| Compound | Method | Remark | Result |
|---|---|---|---|
| monolayer MoSi₂N₄ stacked on monolayer GeS | HSE06 with r2SCAN's spin-orbit shift | - | calculated Eg(GeS) 2.38 eV; calculated Eg(MoSi₂N₄) 2.40 eV |
| monolayer PtSTe stacked on monolayer HfS₂ | HSE06 with r2SCAN's spin-orbit shift | unreliable, as it has next to no gap | calculated Eg(HfS₂) 2.01 eV; calculated Eg(PtSTe) 1.23 eV |
| monolayer PtSe₂ stacked on monolayer MoO₃ | HSE06 with r2SCAN's spin-orbit shift | unreliable, as it has next to no gap | calculated Eg(MoO₃) 3.04 eV; calculated Eg(PtSe₂) 1.74 eV |
| monolayer WSe₂ stacked on monolayer BiITe | HSE06 with r2SCAN's spin-orbit shift | - | calculated Eg(BiITe) 1.17 eV; calculated Eg(WSe₂) 1.72 eV |
| monolayer PtSeTe stacked on monolayer PtSeS | HSE06 with r2SCAN's spin-orbit shift | - | calculated Eg(PtSeS) 2.11 eV; calculated Eg(PtSeTe) 1.13 eV |
| MoSSe on PtTeS | HSE06 with r2SCAN's spin-orbit shift | - | calculated Eg(PtTeS) 1.23 eV; calculated Eg(MoSSe) 1.94 eV |
| monolayer BiTeCl stacked on monolayer HfSeS | HSE06 with r2SCAN's spin-orbit shift | - | calculated Eg(HfSeS) 1.41 eV; calculated Eg(BiTeCl) 1.54 eV |
| monolayer WTeSe stacked on monolayer PtTe₂ | HSE06 with r2SCAN's spin-orbit shift | - | calculated Eg(PtTe₂) 0.646 eV; calculated Eg(WTeSe) 1.49 eV |
| monolayer ZrSeS stacked on monolayer PdSe₂ | HSE06 with r2SCAN's spin-orbit shift | - | calculated Eg(PdSe₂) 2.25 eV; calculated Eg(ZrSeS) 1.38 eV |
| monolayer PdS₂ stacked on monolayer HfSe₂ | HSE06 with r2SCAN's spin-orbit shift | - | calculated Eg(HfSe₂) 1.13 eV; calculated Eg(PdS₂) 2.21 eV |
| CaI2 on WSi2N4 | HSE06 with r2SCAN's spin-orbit shift | - | calculated Eg(WSi₂N₄) 2.73 eV; calculated Eg(CaI₂) 4.65 eV |
| monolayer YOBr stacked on monolayer WTeS | HSE06 with r2SCAN's spin-orbit shift | - | calculated Eg(WTeS) 1.65 eV; calculated Eg(YOBr) 5.89 eV |
| ScOBr on SnSe | HSE06 with r2SCAN's spin-orbit shift | - | calculated Eg(SnSe) 1.51 eV; calculated Eg(ScOBr) 4.83 eV |
| LaOI on MoSTe | HSE06 with r2SCAN's spin-orbit shift | - | calculated Eg(MoSTe) 1.49 eV; calculated Eg(LaOI) 4.50 eV |
| monolayer MoTe₂ stacked on monolayer MgPSe₃ | HSE06 with r2SCAN's spin-orbit shift | - | calculated Eg(MgPSe₃) 3.04 eV; calculated Eg(MoTe₂) 1.37 eV |
| monolayer Ca(OH)₂ stacked on monolayer In2Se3-tet | HSE06 with r2SCAN's spin-orbit shift | - | calculated Eg(In₂Se₃-tet) 1.50 eV; calculated Eg(Ca(OH)₂) 5.13 eV |